Pb3ZnSTe3 (space group R3m) | mBEEF | formation energy: -0.35 eV per atom
YHfInAl (space group P4mm) | MS-B86bl | formation energy: -0.35 eV per atom
MgYZn4 (space group Immm) | GGA-PBEsol | formation energy: -0.24 eV per atom
Zr2TaNb5S12 (space group P1) | SCAN+rVV10 (remark: doubtful: it includes the strain energy of another functional's geometry) | formation energy: -1.33 eV per atom
SrCaAlNbO6 (space group F-43m) | r2SCAN+D3(BJ)-ATM | formation energy: -3.30 eV per atom
PbMg3SSe3 (space group Pmm2) | PET-OMat-S (machine-learned potential) | formation energy: -1.04 eV per atom
LiGePSe (space group R3m) | RPA@r2SCAN | formation energy: -0.54 eV per atom
BaSr2Ca2O5 (space group C2/m) | HSE | formation energy: -2.76 eV per atom
AgScSe2 (space group I-42d) | PET-MAD-S 1.6 (machine-learned potential) | formation energy: -1.13 eV per atom
Cs2LaAgBr6 (space group Fm-3m) | HSE | formation energy: -1.84 eV per atom
AgCu5 (space group Pmmm) | GGA-PBEsol | formation energy: 0.06 eV per atom
PdGeS2Se (space group C2/m) | r2SCAN+rVV10 | formation energy: -0.45 eV per atom
In2Ga2AsP3 (space group Pm) | GGA-PBEsol | formation energy: -0.27 eV per atom
AgAuCuSbSe4 (space group P222) | r²SCAN | formation energy: 0.07 eV per atom
NaSnH (space group P21/m) | r²SCAN | formation energy: -0.17 eV per atom
Fe6BSi2 (space group P-62m) | DFT-LDA (remark: doubtful: it includes the strain energy of another functional's geometry) | formation energy: -0.39 eV per atom
BaSrZr2O6 (space group Imm2) | GGA-PBEsol | formation energy: -3.37 eV per atom
MoSi5C6 (space group P3m1) | HSE (remark: doubtful: it includes the strain energy of another functional's geometry) | formation energy: -0.08 eV per atom
ordered PtSe0.5S0.5 (space group Fmmm) | HSE | formation energy: -0.56 eV per atom
W2IrCo (space group P4/mmm) | PET-OMat-S (machine-learned potential) | formation energy: -0.09 eV per atom
KLiZnS2 (space group I-4m2) | SOGGA | formation energy: -1.10 eV per atom
Rb2NaGaI4 (space group P2/m) | PET-OMat-S (machine-learned potential) | formation energy: -1.25 eV per atom
Pt4S2Se5Te (space group P3m1) | optB88-vdW (remark: doubtful: it includes the strain energy of another functional's geometry) | formation energy: -0.35 eV per atom
VMoPd (space group P4/nmm) | vdW-DF3-opt2 (remark: doubtful: it includes the strain energy of another functional's geometry) | formation energy: -0.15 eV per atom